DFT results

gas-phase reaction ScBr3 → ScBr2 + Br
functional: a collision-limit estimate on PBE0-D3(BJ) with Lindemann falloff
remark: not checked against measurements
log10 of the upper limit to the rate constant in s⁻¹ at 300 °C in 100 Pa of N2: -24.5

gas-phase reaction Ru(CH3)Cp(CO)2 → Ru(CH3)(CO)2 + Cp
functional: a collision-limit estimate on ωB97M-V//PBE0-D3(BJ) with Lindemann falloff
remark: not checked against measurements; unsure, as CCSD(T) disagrees
log10 of the upper limit to the rate constant in s⁻¹ at 300 °C in 100 Pa of N2: -16.3

gas-phase reaction Al(C2H5)2(dmap) → Al(CH3NCH2CH(CH3)O)(C2H5)2 + CH3, dmap: 1-dimethylamino-2-propoxide
functional: a collision-limit estimate on PBE0-D3(BJ) with Lindemann falloff
remark: not checked against measurements
log10 of the upper limit to the rate constant in s⁻¹ at 300 °C in 100 Pa of N2: -8.0

gas-phase reaction RhI3 → RhI2 + I
functional: a collision-limit estimate on ωB97M-V//PBE0-D3(BJ) with Lindemann falloff
remark: not checked against measurements; unsure, as CCSD(T) disagrees; a ground state's spin is unsure; the products need a change of spin
log10 of the upper limit to the rate constant in s⁻¹ at 300 °C in 100 Pa of N2: -1.2